r2SCAN molecular dynamics predicts that the recoil ejection of AlBr2 from the surface of initially bare Al(111), then modified (added Br: 4.8 per nm²) (kick along the outward normal to the group AlBr2 as a whole, which has 1 Al-Al and 1 Al-Br bonds to the surface and whose Al lies 0.98 Å below the highest atom, 0.83 nm² cell at 0 K, one trajectory after a recoil of 4.764 eV, the departing fragment being the kicked atoms with any ligands that hung on them, less any that have broken away) has a force pulling the departing fragment back (at 268.88 fs) of 1.58 eV/Å and a force pulling the departing fragment back (at 413.02 fs) of 1.46 eV/Å.
r2SCAN molecular dynamics gives the recoil ejection of ZrF from the surface of fluorinated monoclinic ZrO2(-111) surface with 18.0 F atoms per nm² (kick along the outward normal to the group ZrF as a whole with ligands that it shared with its neighbours, which has 3 Zr-O, 3 Zr-F and 1 F-Zr bonds to the surface and whose Zr lies 2.30 Å below the highest atom, 1.33 nm² cell at 0 K, one trajectory after a recoil of 17.5 eV, the departing fragment being the kicked atoms with any ligands that hung on them, less any that have broken away) (remark: may be off, as the trajectory didn't conserve energy well) a force pulling the departing fragment back (at 9.58 fs) of 5.26 eV/Å, a force pulling the departing fragment back (at 20.17 fs) of 4.74 eV/Å, a force pulling the departing fragment back (at 31.73 fs) of 4.26 eV/Å, a force pulling the departing fragment back (at 43.32 fs) of 4.35 eV/Å, a force pulling the departing fragment back (at 56.1 fs) of 4.58 eV/Å and a force pulling the departing fragment back (at 73.77 fs) of 4.90 eV/Å.
r2SCAN molecular dynamics predicts that the recoil ejection of Hf from the surface of amorphous HfO2 surface with 6.7 nm⁻² OH, modified by OH→Br replacement at 3.3 nm⁻² (kick along the outward normal to the Hf atom, which has 5 Hf-O and 2 Hf-Br bonds to the surface and lies 3.55 Å below the highest atom, 1.19 nm² cell at 0 K, one trajectory after a recoil of 22.43 eV, the departing fragment being the kicked atoms with any ligands that hung on them, less any that have broken away) (remark: may be off, as the trajectory didn't conserve energy well; a learned potential made the glass) has a force pulling the departing fragment back (at 11.8 fs) of 7.78 eV/Å, a force pulling the departing fragment back (at 22.3 fs) of 8.05 eV/Å, a force pulling the departing fragment back (at 35.8 fs) of 5.17 eV/Å, a force pulling the departing fragment back (at 49.3 fs) of 3.08 eV/Å, a force pulling the departing fragment back (at 64.64 fs) of 1.27 eV/Å and a force pulling the departing fragment back (at 80.17 fs) of 4.25 eV/Å.